Calculated properties

non-crystalline Zr₂Al₂O₇, reaction Zr-O + NH3 → Zr-NH2 + H-O of one molecule with one Zr-O bond, at one 2.17 Å bond picked as typical, with the attacked Zr bonded to 8 O, and the leaving O to 1 Al and 2 Zr at angles of 97° and 112° to the bond
functional: rev-vdW-DF2 on r²SCAN+rVV10 geometries
remark: the same calculation in r2SCAN+rVV10 missed its lab check on reaction energies; a learned potential made the glass; other bonds change too; the search is unsure in glasses with a metal; the attacked bond doesn't fully break
ΔE_rxn (vs. free molecule + empty glass, negative = favourable): 2.69 eV

baddeleyite-type hafnium oxide, Cu in an interstitial position complexed with a Sr dopant on a Hf site, charge 0, spin 1/2, about C1 symmetry, nucleus: O with 1 Cu at 1.92 Å and 3 Hf at 2.13 to 2.20 Å, 1.92 Å from the atom with the most spin
functional: DD-PBE0 on HSE06 geometries
¹⁷O hyperfine coupling (Axx + Ayy + Azz)/3: -33.4 MHz
anisotropic ¹⁷O hyperfine coupling constant b (A∥ = a + 2b): -17.4 MHz
e²qQ/h for ¹⁷O: -3.12 MHz
∫(ρ↑ − ρ↓) dV over the atom's Voronoi cell: 0.095 electrons

α-cristobalite SiO2(101) with 4.9 NH2 per nm², etch step (*O)3SiF + HF(g) + HF(g) → (*O)2SiF2 + *OH + HF(g) (HF breaking the Si-O back bond, with a second HF as the proton's relay), 1.63 nm² cell
functional: RPBE//r²SCAN+rVV10
remark: r2SCAN+rVV10 missed its lab check on barriers; the surface is metastable, as it has a lower form
barrier height ΔE‡ above the adsorbed pre-reaction complex: 1.56 eV
TS energy relative to isolated reactants: 0.78 eV
ΔE‡_rev (adsorbed products → TS): 0.32 eV

GaN (gallium nitride), interstitial Ga complexed with a P dopant on a N site, net spin 0 μB at charge +3 and 1 μB at charge +2, in a metastable form at charge +3
functional: DD-r²SCAN
remark: one charge is never the lowest (negative U); such barriers missed their lab check, and real ones can be far lower
classical activation energy for electron capture at charge +3, from the CC diagram: 0.67 eV
electron capture barrier from Marcus theory (initial charge state +3): 0.20 eV
classical hole capture barrier at charge +2 from the configuration coordinate diagram: 0.60 eV
non-radiative hole-capture barrier by Marcus theory, starting from charge state +2: 0.43 eV

pristine Ta-terminated θ-TaN (0001) surface, ordered monolayer of the thiol C18H38S (R-SH → RS* + ½ H2, R = octadecyl), 4.48 molecules per nm², 1 per cell
functional: rev-vdW-DF2
remark: this kind of calculation missed its lab check
d_SAM (top uncoated-surface atom to top adsorbate atom, excl. H): 19.5 Å

HfZrO₄ (HZO) (Pc), Mn dopant on a Hf site, polar orthorhombic phase, Hf and Zr in alternate (001) planes, charge 0, spin 3/2, about C1 symmetry, nucleus: Mn with 6 O at 1.85 to 2.06 Å, part of the defect and with the most spin
functional: PBEsol on HSE06 geometries
remark: not checked against measurements
CQ(⁵⁵Mn): 7.82 MHz

monoclinic zirconia (P2₁/c), Ir dopant on a Zr site, net spin 1 μB at charge -2 and 0 μB at charge -3
functional: r²SCAN
remark: one charge is never the lowest (negative U); the host also self-traps holes; such barriers missed their lab check, and real ones can be far lower
non-radiative hole-capture barrier by Marcus theory, starting from charge state -3: 1.83 eV

monoclinic gallium oxide, Sn dopant on a Ga site complexed with a N dopant on an O site, charge +1, spin 1/2, on the Ga site with 6 O at a mean 2.00 Å and the O site with 3 Ga at a mean 1.87 Å, about Cs symmetry, nucleus: N with 2 Ga at 1.89 Å and 1 Sn at 2.05 Å, part of the defect and with the most spin
functional: r²SCAN on HSE06 geometries
e²Qq/h (¹⁴N): 3.90 MHz
∫(ρ↑ − ρ↓) dV over the atom's Voronoi cell: 0.856 electrons

hexagonal lanthanum oxide (P3̄m1), N dopant on an O site complexed with a Hf dopant on a La site, charge 0, on the O site with 4 La at 2.37 to 2.45 Å, atom: Hf with 1 N at 1.96 Å and 3 O at 2.02 Å, part of the defect
functional: r²SCAN
ground-state partial charge on hafnium from Bader analysis: 2.33 e

h-BN (P63/mmc), Mg on B's site next to O on N's site, at the measured lattice, charge -1, spin 1/2, about Cs symmetry, nucleus: Mg with 3 N at 1.92 to 2.29 Å and 1 O at 2.01 Å, part of the defect, 2.39 Å from the atom with the most spin
functional: DD-PBE0 on HSE06 geometries
²⁵Mg nuclear quadrupole coupling constant: 15.8 MHz
∫(ρ↑ − ρ↓) dV over the atom's Voronoi cell: 0.168 electrons

amorphous phase of In-Ga-Zn-O with 1:2:1 cation stoichiometry, O atom (bonded to 2 In and 2 Zn; 2.98 Å from the defect) at an O vacancy holding two H (charge +2; as one H on metal and a hydroxyl; the missing O was bonded to 2 Ga and 1 Zn; nearest metals Ga at 1.7 Å, Zn at 2.1 Å, Ga at 2.9 Å, Ga at 3.1 Å and Zn at 3.3 Å)
functional: LAK on r²SCAN geometries
remark: such values missed their lab check; a learned potential made the glass; includes a lasting rearrangement of the glass
¹⁷O QCC (C_Q): 1.74 MHz

Si (silicon), substitutional Te complexed with substitutional In, net spin 0 μB at charge +1 and 1 μB at charge 0
functional: HSE
remark: depends on the cell's size; such barriers missed their lab check, and real ones can be far lower
electron capture barrier from Marcus theory (initial charge state +1): 0.02 eV

bixbyite In2O3 (Ia-3), Sn on In's site next to a vacancy of In, on the In site with 6 O neighbours at a mean 2.18 Å and the In site with 6 O neighbours at a mean 2.19 Å, net spin 2 μB at charge +2 and 1 μB at charge +1
functional: HISS
total mass-weighted distortion ΔQ (+2/+1): 3.08 amu^½ Å
maximum atomic displacement between charge states +2 and +1: 0.17 Å

Ir (iridium) (Fm3̄m), brittle cleavage along a (111) sheet of Ni solutes occupying Ir lattice sites, 3.91 Ni per nm² or 1 per 4 primitive cells of the plane, neutral cell, cut between atomic planes 2.22 Å apart
functional: r²SCAN
remark: not checked against measurements; r2SCAN probably overstates the clean faces' magnetism
change in the work of rigid separation from the pure host value, per nickel atom: 0.05 eV
σ_max of the rigid traction–separation curve: 41.5 GPa
relative change in cohesive strength (peak traction) vs. the pure crystal: -2.3 %

H-terminated Ge(100)-(2×1) (one H on each dimer atom) after adsorption of 6.3 O per nm², removal of one surface atom as GeH(g), 1.28 nm² cell
functional: r²SCAN+rVV10
remark: not checked against measurements; a rebuilt layer, which a real surface needn't reach; an upper bound
minimum removal energy over the sites sampled, any ligands coming from the surface: 5.21 eV

ZnO (zinc oxide), Cu dopant on a Zn site complexed with an Al dopant on a Zn site, charge +1, spin 1/2, about Cs symmetry, nucleus: O with 1 Al at 1.77 Å, 2 Zn at 2.01 to 2.02 Å and 1 Cu at 2.18 Å, 2.18 Å from the atom with the most spin
functional: PBEsol on HSE06 geometries
¹⁷O hyperfine coupling (Axx + Ayy + Azz)/3: 1.29 MHz
anisotropic ¹⁷O hyperfine coupling constant b (A∥ = a + 2b): -2.68 MHz
e²qQ/h for ¹⁷O: 1.05 MHz
∫(ρ↑ − ρ↓) dV over the atom's Voronoi cell: 0.012 electrons

the aqueous oxidation of the Ge-Ge bond of Ge(GeH3)(OH)2-GeH3 (a cluster model of germanium) by peracetic acid, 3 further explicit waters, etchant at 1 mol/L, multistep oxidation
functional: r²SCAN-D4/SMD//B3LYP-D4
remark: this method missed its lab check; the change with temperature is unreliable; B3LYP-D4 and ωB97M-V disagree, so the saddle may be misplaced; ωB97M-V's barriers for Ge and SiGe are far above those from measured etch rates
decadic logarithm of the Eyring–Polanyi rate per bond in s⁻¹ at 80 °C with etchant at 1 mol dm⁻³: 1.7

corundum (alumina), Ta in an interstitial position, net spin 2 μB at charge -1 and 1 μB at charge -2, in a metastable form at charge -2
functional: HISS
remark: one charge is never the lowest (negative U); the spin is unsure; such values missed their lab check
Franck–Condon relaxation energy in charge state -1 after a vertical transition from charge state -2: 1.18 eV
Huang–Rhys factor in charge state -1, starting from the geometry of charge state -2: 20
effective phonon energy at charge -1, -1/-2 configuration coordinate: 48 meV
Franck–Condon relaxation energy in charge state -2 after a vertical transition from charge state -1: 1.16 eV
Huang–Rhys factor in charge state -2, starting from the geometry of charge state -1: 19
effective phonon energy at charge -2, -1/-2 configuration coordinate: 49 meV

H₂S-covered zinc-blende ZnS(110) (one molecule per topmost Zn, degree of dissociation into SH and H equal to 1/3), loss peak (mostly the S-H stretch of weakly hydrogen-bonded SH2 bonded to Zn; the lower in wavenumber of 2 such) in the infrared difference spectrum (after less before, reacting groups only, field normal to the surface, 20 cm-1 line width) of the step S-H* + SiMe3(NMe2) → S-SiMe3* + HNMe2, 1.2 nm² cell
functional: r²SCAN+rVV10
remark: the product may have lower forms
harmonic frequency ω: 2397 cm⁻¹

4H-silicon carbide, Si monovacancy complexed with a S dopant on a C site, 4H polytype, charge 0, spin 1, on the hexagonal site of C and the hexagonal site of Si, about Cs symmetry, nucleus: Si with 4 C at 1.83 to 1.91 Å, 1.83 Å from the atom with the most spin, mean of 2 alike, the lower in isotropic coupling's size of 2 such
functional: r²SCAN on HSE06 geometries
∫(ρ↑ − ρ↓) dV over the atom's Voronoi cell: 0.006 electrons

adlayer of AlF on the Al termination of NiAl(100), 1.0 nm² cell
functional: rev-vdW-DF2
Φ at 11.0 adsorbates per nm²: 4.25 eV
Φ at 12.1 adsorbates per nm²: 4.57 eV

hydrogen-passivated (2×1) reconstruction of the germanium (001) surface, outside the reaction site, reaction Si2H6(g) → SiH3* + SiH3* (dissociative adsorption; SiH3 goes to the Ge atom and SiH3 to the B atom) at the two atoms of one dimer (bare Ge and bare B), 2.56 nm² cell
functional: RPBE//r²SCAN+rVV10
remark: not checked against measurements; its electronic state is in doubt
ΔE_rxn from the separated reactants to the product: -1.08 eV

the reaction Ru(CH2CHCHCH2)(PhEt)* + O* → Ru(CH2CHCHCH)(PhEt)* + OH* on Ru(0001), PhEt: ethylbenzene
functional: RPBE//rev-vdW-DF2
remark: a bond is so stretched that an adsorbate may be little more than its pieces; the barrier may be far too high, as the path may not begin at the reactant's lowest pose
activation energy relative to the separately adsorbed reactants: 2.22 eV

(101̄0) surface of β-Si₃N₄ with NH₂ and NH coverages of 4.5 and 4.5 nm⁻², Cl atom (bonded to B; accepting 2 H bonds from N; one of 3 alike) of intact adsorbed BCl3, coverage 0.76 per nm²
functional: PBEsol ΔSCF on r²SCAN+rVV10 geometries
remark: not checked against measurements
Cl 2p3/2 XPS chemical shift referenced to the Cl atom bonded to B in the free BCl₃ molecule: -3.22 eV